DFT results

| Crystal | Symmetry | System | Theory | Remark | Result |
|---|---|---|---|---|---|
| Fe1 O6 Pt1 Sb1 | P-31c | (10-10)-oriented surface, PtO2 (out of PtSbO4) termination above SbO2 (out of PtSbO4) and Fe2O4, from the bulk band edges | HSE06 | - | valence band maximum below the vacuum level 7.07 eV |
| stannite Cu2CdGeSe4 | I-42m | self-trapped electron | r²SCAN | no self-trapped carrier was found | self-trapping energy 0.00 eV |
| Cl1 Nb1 O8 Pb2 Se2 | P21 | antisite Pb on the Nb sublattice (Pb_{Nb}) | HSE06 | further charges may be stable | ε(0/-) − Ev 0.73 eV; Ec − ε(0/-) 2.86 eV |
| Cl1 In1 O3 Te1 | P21/c | - | r2SCAN+rVV10 | - | ΔHf -1.47 eV atom⁻¹ |
| wurtzite gallium monophosphide | - | Si at the Ga position (Si_{Ga}), under the most favorable growth conditions for the defect | r2SCAN with HSE06 band edges | further charges may be stable | energy of defect formation with the Fermi level at the gap centre 0.34 eV |
| calcium ferrite-type MgAl2O4 | Pnma | interstitial Al | r2SCAN with HSE06 band edges | further charges may be stable | unpaired electron count at charge +3 0.00; unpaired electron count at charge +2 1; unpaired electron count at charge +1 0.00 |
| Ag2 Sc1 | I4/mmm | (110)-oriented surface, Ag2 Sc1 termination above Ag2 Sc1 | r²SCAN | - | average surface stress (fxx + fyy)/2 (positive in tension) 1.1 N/m |
| Ru2HfSi | Fm-3m | (100) surface, ending in half a plane of Ru over HfSi, from the bulk band edges | HSE06 | - | electron affinity (EA) 2.24 eV |
| Cd1 Cu2 Ge1 S2 Se2 | C2 | Co at the Cu position (Co_{Cu}) | r2SCAN with HSE06 band edges | further charges may be stable | luminescence band width at room temperature for capture of a hole by the defect with charge 0 0.22 eV |
| CdIn2S4 (cadmium thioindate) | Fd-3m | (110)-oriented surface, half a layer of S termination above half a layer of In, half a layer of S and CdInS2 | r²SCAN | - | shift of the outer S atoms toward the vacuum, relative to the slab midplane 0.20 Å |
| Al3 Fe2 Si1 | Fd-3m | (100)-oriented surface, 4 Al termination above Al | r²SCAN | - | work function 4.11 eV |
| chalcopyrite MgSiAs2 | I-42d | (101) surface, ending in half a plane of As over Mg, from the bulk band edges | r²SCAN | - | valence band maximum below the vacuum level 4.79 eV |
| B2 C2 Y1 | P4/mbm | (100)-oriented surface, half a layer of Y termination above B | r²SCAN | - | surface energy γ 2.31 J/m^2 |
| C6H5O7PSSn2 | P-1 | - | r2SCAN+rVV10 | - | exfoliation energy 13.2 meV/Å²; energy of exfoliation 31 meV atom⁻¹; rigid-layer exfoliation energy 16.0 meV/Å² |
| Ho2Te5O13 | P-1 | - | r2SCAN+rVV10 | - | vertical distance between the top and bottom atoms of a layer 10.75 Å; repeat distance per layer in the bulk 10.44 Å; closest interlayer contact distance 2.72 Å |
| ferroelectric orthorhombic hafnium dioxide | - | Zr-O pair (Zr_{Hf}–O_{i}) | PBE0 | - | ε(0/2-) − Ev 2.75 eV |
| C6 Cs2 Fe1 N6 Rb1 | P21/c | (010)-oriented surface, N (out of CN2) termination above CN (out of CN2), C, Cs, N, C, RbFe, C, N, Cs, C, CN2, CN2 and C | r²SCAN | - | shift of the outer N atoms toward the vacuum, relative to the slab midplane -0.24 Å |
| As1 Co1 Ti1 | Pnma | (001)-oriented surface, Co termination above As | r²SCAN | - | shift of the outer Co atoms toward the vacuum, relative to the slab midplane -0.25 Å |
| TiSnO3 | P21/m | Nd on Sn's site | r2SCAN+rVV10 with HSE06 band edges | further charges may be stable; 4f levels left out | ε(+/0) − Ev 2.45 eV; Ec − ε(+/0) 0.63 eV |
| ferroelectric lithium metatantalate | - | F in an interstitial position (F_{i}) | r2SCAN with HSE06 band edges | - | ε(3+/2+) − Ev 1.31 eV; Ec − ε(3+/2+) 4.07 eV; ε(2+/+) − Ev 1.41 eV; Ec − ε(2+/+) 3.98 eV; ε(+/-) − Ev 2.33 eV; Ec − ε(+/-) 3.05 eV |
| rhombohedral yttrium oxide fluoride | - | Si–vacancy pair moving on the Y sublattice, q = -2 | HSE06 | this method missed its lab check | (0 0 1) in-plane migration barrier 2.83 eV |
| Ag9 Ca1 In2 | R-3m | - | r²SCAN | - | theoretical band gap 0.00 eV |
| Ba2 P3 Pd1 | P21/c | - | r2SCAN+rVV10 | - | shortest P–P bond length 2.16 Å; NN Pd–P separation 2.36 Å; NN Ba–P separation 3.29 Å |
| Hf1 Sn1 Ta1 | I4/mmm | (101)-oriented surface, half a layer of Ta termination above Sn | r²SCAN | - | average surface stress (fxx + fyy)/2 (positive in tension) 1.9 N/m |
| β-trisilicon tetranitride | - | P-Si pair (P_{Si}–Si_{N}) | HSE06 | some electrons of P_Si–Si_N(-3) may be the host's own; P_Si–Si_N can rearrange into a lower defect | E_bind (positive if bound) for P_{Si}²⁻ + Si_{N}⁻ ⇌ (P_{Si}-Si_{N})³⁻ 3.36 eV |
| Ca3 Co1 Ir1 O6 | R-3c | (11-20)-oriented surface, 2 Ca termination above 2 O, from the bulk band edges | HSE06 | - | valence band maximum below the vacuum level 3.87 eV |
| Ba3AlAs3 | Cmce | (100) surface, ending in 2 Ba over 2 As | r2SCAN+rVV10 | - | surface energy γ 0.50 J/m^2 |
| rhombohedral β-cuprous thiocyanate | - | antisite N on the S sublattice (N_{S}) | r2SCAN with HSE06 band edges | - | ε(0/-) − Ev 0.90 eV; Ec − ε(0/-) 2.52 eV |
| La3Au4Zn4 | Immm | (011) surface, ending in LaZn over Au | r²SCAN | - | work function 3.04 eV |
| chalcopyrite magnesium germanium diphosphide | - | antisite Ge on the Mg sublattice (Ge_{Mg}) | DD-RSH-CAM | - | ε(2+/+) − Ev 1.20 eV; Ec − ε(2+/+) 1.03 eV; ε(+/0) − Ev 1.45 eV; Ec − ε(+/0) 0.78 eV |
| Ge1 O6 Sb1 Sc1 | P42nm | F at the O position (F_{O}), 4c site at fractional coordinates (0.21, 0.21, 0.83), growth optimized for forming this defect | r2SCAN with HSE06 band edges | - | E_f(q = +1, EF = E_VBM) -1.82 eV; E_f(q = -1, EF = E_VBM) 4.93 eV |
| monoclinic zirconium oxide | P21/c | Ca-vacancy pair (Ca_{Zr}–V_{O}) | r²SCAN | - | minimum energy found with respect to the nearest pair for charge 0 and defect–defect distance 3.61 Å 0.68 eV; minimum energy found with respect to the nearest pair for charge 0 and defect–defect distance 3.75 Å 0.91 eV; minimum energy found with respect to the nearest pair for charge 0 and defect–defect distance 3.96 Å 0.77 eV; minimum energy found with respect to the nearest pair for charge 0 and defect–defect distance 4.31 Å 0.87 eV; minimum energy found with respect to the nearest pair for charge 0 and defect–defect distance 4.57 Å 0.83 eV; minimum energy found with respect to the nearest pair for charge 0 and defect–defect distance 4.81 Å 0.77 eV |